[LDA (VWN)] RuCo3Si8 (Cmmm), at 12 GPa: near-Fermi-level density of states (DOS, window half-width ≈ 0.4 eV) = 0.377 states/eV per atom